DFT results

Within DFT (r2SCAN), La1 N6 Nb1 Ta2 [#139] is found to have a mass per unit volume of 9.00 g cm⁻³, a decomposition energy (negative if stable) of 157 meV atom⁻¹, an E_coh of 6.69 eV atom⁻¹ and a Fermi-level density of states of 0.08 per eV per atom. CrH2 (chromium dihydride) [#139] was studied in DFT (r2SCAN), where its mass per unit volume equals 4.45 g cm⁻³, its decomposition energy (negative if stable) equals -4 meV atom⁻¹, its E_coh equals 2.72 eV atom⁻¹ and its Fermi-level density of states equals 0.18 per eV per atom. Within r2SCAN+rVV10, Mg1 Sb2 Sn1 Te1 Zn1 [#156] is found to have a mass per unit volume of 5.02 g cm⁻³, a decomposition energy (negative if stable) of 62 meV atom⁻¹, an E_coh of 2.85 eV atom⁻¹ and a Fermi-level density of states of 0.05 per eV per atom. VOF [Pmn21] was studied in r2SCAN+U, where its mass per unit volume equals 4.33 g cm⁻³ and its decomposition energy (negative if stable) equals 8 meV atom⁻¹. In the lab, VOF (rutile, P42/mnm) shows a density of 4.46 g/cm³ (directly observed density). O4 Sn2 W1 [#55] was studied in r2SCAN+rVV10, where its mass per unit volume equals 7.56 g cm⁻³, its decomposition energy (negative if stable) equals 84 meV atom⁻¹ and its E_coh equals 5.51 eV atom⁻¹. Ir5 Sc2 Ta3 [#11] was studied in DFT (r2SCAN), where its mass per unit volume equals 16.27 g cm⁻³, its decomposition energy (negative if stable) equals 19 meV atom⁻¹, its E_coh equals 7.58 eV atom⁻¹ and its Fermi-level density of states equals 0.43 per eV per atom. Mg3 P4 W1 [#1] was studied in r2SCAN+rVV10, where its mass per unit volume equals 4.28 g cm⁻³, its decomposition energy (negative if stable) equals 149 meV atom⁻¹, its E_coh equals 4.02 eV atom⁻¹ and its Fermi-level density of states equals 0.03 per eV per atom. CoOF (cobalt oxyfluoride) [#11] was studied in r2SCAN+U+rVV10, where its mass per unit volume equals 5.15 g cm⁻³ and its decomposition energy (negative if stable) equals 250 meV atom⁻¹.